First-principles data

compound, space group, system, method, theoretical VBM–CBM gap [eV]
Ag2MgGeSe4, C2, -, vdW-DF, 0.7
lithium calcium magnesium iodide (Li2CaMgI6), R3, -, vdW-DF, 3.4
calcium silver germanide (CaAg2Ge2), I4/mmm, ε_biax = +4.5% in the (001) plane, HSE06, 0.0
C16H11ISe, P1, -, r2SCAN-L, 1.2
Sr4Al2C, I41/amd, on the lattice of Sr4In2C, GGA-PBEsol, 0.0
SnAl2Si3O11, P1, -, r2SCAN+D3(BJ), 3.0
Au-Sn compound Au3Sn, Fm-3m, -, HSE06, 0.0
niobium aluminum fluoride (NbAlF3), Pm-3m, -, vdW-DF3-opt1, 0.0
Zn5CdSTe3Se2, Pm, in the unit cell of MgZn5STe3Se2, GLLB-SC, 1.5
Sn2GeS6, P-3m1, in the unit cell of Sn2GeSe6, sX-LDA, 1.0
CaHfPb2O6, F-43m, -, HSE06, 4.3
lithium cadmium telluride (Li2CdTe2), P2_1/m, under an applied pressure of 1.5 GPa, GW (G0W0 from HSE06), 2.0